DFT results

Task: estimate the DFT-HSE06 result for oxygen vacancy with incorporated nitrogen near the interface between amorphous Al2O3 and the amorphous InGa3Zn2O8 beneath it (distance from interface 1 into the amorphous InGa3Zn2O8: 0.3 Å) (remark: one site in one model; the glass itself may hold the carrier; the passivant doesn't stay bonded at the defect; a nearby site is lower; a lower state of another sort isn't counted; includes a wider rearrangement of the stack; an unsure charge correction; its depth differs with its charge; this method missed its lab check).
Answer: +5/+4 trap level above the valence band edge of amorphous InGa3Zn2O8 0.56 eV

Q: What does LAK on r2SCAN geometries give for a Ga atom (neighbours O at 1.86, 1.88, 1.91, 2.02 and 2.06 Å; nearest metal Ga at 2.90 Å; 4.49 Å from the defect) at an O vacancy with one H 2.9 Å away (charge 0; as H on metal; the missing O was bonded to 3 Ga; the metals nearest to the vacant site are Ga at 1.4 Å, Ga at 1.8 Å, Ga at 2.6 Å, Ga at 3.4 Å and Ga at 3.5 Å) in a-Ga2O3 (remark: a learned potential made the glass; this form is never the stable one in HSE06)?
A: The s-orbital spin population in the atom's PAW sphere is 0.002 electrons, the np↑ − np↓ within the atomic PAW sphere is 0.003 electrons and the atomic d spin population ρd within the PAW radius is 0.002 electrons.